DFT results

compound	symmetry	system	method	remark	result
Pt₅V₄Ti	P4/mmm	-	DFT-HSE06	-	mean density of states in a window of roughly ±0.2 eV centred on E_F 0.534 states/eV per atom
Pt8Cu	I4/mmm	-	AM05	doubtful: it includes the strain energy of another functional's geometry	formation energy from the elements -0.04 eV atom⁻¹
VTiO₄	P2₁/m	P-for-O substitution (site 4 of 4), 1/16 substitution	DFT-PBEsol	-	lattice constant a 5.547 Å; lattice constant b 3.637 Å; unit cell dimension c 8.960 Å; avg. dopant–NN distance (2 neighbors) 2.268 Å; per-atom volume change ΔV/V_0 -5.310 %
BiAgYb(10-10) slab	P6₃mc	slab thickness = 8.3 Å	DFT-r2SCAN	-	mean nearest-neighbour distance 2.939 Å; z_max − z_min of the slab's atomic positions 7.059 Å; minimum distance between any two atoms 2.827 Å
CuAu-ordered InCuS₂	-	Fe-for-In substitution, 1/8 substitution	r2SCAN+rVV10	-	substitution energy E_sub 0.63 eV
NiPd₂Sb₆(11-20) slab	P-31m	slab thickness = 13.2 Å	DFT-HSE06	-	mean density of states in a window of roughly ±0.2 eV centred on E_F 0.309 states/eV per atom
Al₃ZnSr₂	Cm	Ca-for-Sr substitution (site 2 of 2), 1/8 substitution	DFT-PBEsol	-	mean density of states in a window of roughly ±0.4 eV centred on E_F 0.445 states/eV per atom
NiAgSe3	C2/m	(010) surface, 5.8 Å film	MACE-MPA-0 (machine-learned potential)	-	surface energy 0.50 J/m²